At the r²SCAN level, a P–H defect pair (P<sub>In</sub>–H<sub>i</sub>) in zinc-blende indium phosphide (space group F-43m) (charge +1, atom: P with 1 H at 1.43 Å, 3 In at 2.56 Å and 1 P at 3.25 Å, 1.4 Å from the defect) shows a Bader charge of P (ground state) of -0.09 e and a change in the Bader charge of P (from the perfect crystal) of 0.73 e.
At the r²SCAN level, a Mg–H defect pair (Mg<sub>Ga</sub>–H<sub>i</sub>) in 3C-gallium phosphide (charge 0) shows a Bader charge of P (one atom 2.3 Å from the defect's centre) of -0.06 e, a Bader charge of P (one atom 2.5 Å from the defect's centre) of -1.08 e, a Bader charge of P (mean over 2 atoms 2.8 Å from the defect's centre) of -1.10 e, a Bader charge of Ga (mean over 2 atoms 3.6 Å from the defect's centre) of 0.79 e, a Bader charge of Ga (one atom 3.7 Å from the defect's centre) of 0.80 e and a Bader charge of Ga (mean over 2 atoms 3.8 Å from the defect's centre) of 0.80 e.
According to r²SCAN, interstitial P diffusion in hexagonal Ti<sub>2</sub>AlC (space group P6<sub>3</sub>/mmc) (at the highest saddle for diffusion in three dimensions, P next to 3 Ti and 3 Al, host C displaced off the lattice sites) has a Bader charge of P of -2.14 e and a Bader volume of P of 23.5 Å³.
According to r²SCAN, P on Ta's site in amorphous Ta50C25N25 (mean over sites) (remark: a learned potential made the glass) has a Bader charge of P of -0.08 e, a Bader volume of P of 16.0 Å³, a magnetic moment of P of 0 μB and a distance from P to its nearest atom of 1.94 Å.
According to r²SCAN, TaP (space group I41md) (NbAs-type structure) has a Bader charge of P (on the site beside 6 Ta) of -1.29 e and a Bader charge of Ta (on the site beside 6 P) of 1.29 e.
According to r²SCAN, P at an interstitial site in tetragonal ruthenium dioxide (space group P4<sub>2</sub>/mnm) (most stable site, P next to 3 O, host Ru displaced off the lattice sites) (remark: run without spin, though r2SCAN would give the crystal moments) has a Bader charge of P of 2.88 e and a Bader volume of P of 5.0 Å³.
According to r2SCAN on r2SCAN+rVV10 geometries, a P atom (bonded to 3 H, and to Hf of the surface) of intact adsorbed PH3 on amorphous HfO<sub>2</sub> bearing 6.7 fluorine atoms per square nanometer (coverage 0.84 per nm²) (remark: one small patch, and a learned potential made the glass; the surface is metastable, as it has a lower form; a bond of the surface opens) has a Bader charge of P (ground state) of 1.49 e, a Bader charge of P (with the core hole, counting its charge) of 0.35 e and an adsorbate's gain of Bader electrons with the core hole (which overstates the charge transfer) of 0.16.
According to r²SCAN, P substituting for Ta in amorphous Cu<sub>50</sub>Ta<sub>50</sub> (mean over sites) (remark: a learned potential made the glass) has a Bader charge of P of -1.29 e, a Bader volume of P of 17.5 Å³, a magnetic moment of P of 0 μB and a distance from P to its nearest atom of 2.40 Å.
According to r²SCAN, a P–vacancy defect pair (P<sub>S</sub>–V<sub>Mo</sub>) in 2H-molybdenum disulfide (2H polytype, at the measured lattice, charge -3, atom: P with 3 S at 2.08 to 2.60 Å and 2 Mo at 2.47 Å, part of the defect) has a Bader charge of P (ground state) of 0.23 e.
At the r²SCAN level, a P–vacancy defect pair (P<sub>Ge</sub>–V<sub>Ge</sub>) in α-quartz germanium dioxide (space group P3<sub>1</sub>21) (charge -3, atom: P with 4 O at 1.47 to 1.60 Å, part of the defect) shows a Bader charge of P (ground state) of 3.74 e.